DFT results

Task: estimate the MS-PBEl result for Sn2Si2CGe3 (Amm2).
Answer: density of states within about 0.2 eV of the Fermi energy 0.121 states/eV per atom

Task: estimate the HSE06 hybrid DFT result for Lu₂CuAl₃ (#156).
Answer: density of states within about 0.2 eV of the Fermi energy 0.309 states/eV per atom

Task: estimate the WC result for Co₂HfGa (#123) (+3% biaxial strain in the (001) plane).
Answer: density of states within about 0.2 eV of the Fermi energy 0.643 states/eV per atom, mean Fermi velocity ⟨v_F⟩ 2.981 10⁵ m/s, spin polarisation of the electronic states near the Fermi level 28.48 % and highest spin moment of any atom 0.314 Bohr magnetons

Q: What does optB88-vdW give for Cd₃Pt₄Zn (#139)?
A: The density of states within about 0.2 eV of the Fermi energy is 0.253 states/eV per atom.

Task: estimate the DFT-LDA result for AgCuZn₂ (#119).
Answer: density of states within about 0.2 eV of the Fermi energy 0.226 states/eV per atom and mean Fermi velocity ⟨v_F⟩ 12.27 10⁵ m/s

Q: What does HSE06 hybrid DFT give for 4H-metallic silver (+2.4% uniaxial strain along [11-20])?
A: The density of states within about 0.2 eV of the Fermi energy is 0.239 states/eV per atom, the mean Fermi velocity ⟨v_F⟩ is 14.79 10⁵ m/s, the strain energy is 1.907 meV atom⁻¹ and the uniaxial stress (+ tensile, − compressive) is 1.292 GPa.

Task: estimate the mTASK result for CaPdNiP2 (I-4m2) (+1.2% uniaxial strain along [001]).
Answer: density of states within about 0.2 eV of the Fermi energy 0.402 states/eV per atom

Task: estimate the HLE17 result for Hf₃V₂CN₄ (#156) (on the lattice of Nb3V2CN4).
Answer: density of states within about 0.2 eV of the Fermi energy 0.331 states/eV per atom and spin polarisation of the electronic states near the Fermi level 12.06 %

Q: What does r²SCAN+SOC give for YTaSb (P4/nmm)?
A: The density of states within about 0.2 eV of the Fermi energy is 0.497 states/eV per atom.

Task: estimate the r2SCAN meta-GGA result for Nb8Ag (I4/mmm).
Answer: density of states within about 0.2 eV of the Fermi energy 0.931 states/eV per atom

Q: What does r2SCAN meta-GGA give for MgYAuGa (F-43m) (+2% uniaxial strain along [110], other dimensions held) (remark: doubtful)?
A: The density of states within about 0.2 eV of the Fermi energy is 0.323 states/eV per atom.

Task: estimate the LDA (VWN) result for RuCu2Al (Pmmm).
Answer: density of states within about 0.2 eV of the Fermi energy 0.350 states/eV per atom and mean Fermi velocity ⟨v_F⟩ 5.044 10⁵ m/s